Task: estimate the PBEsol result for Ta3Ga3B [Imm2] (remark: doubtful: the cell and its end members may not have kept one structure).
Answer: energy of mixing ΔE_mix (reference states: Ta3B4 and Ta3Ga4, both in space group Immm) 173.4 meV atom⁻¹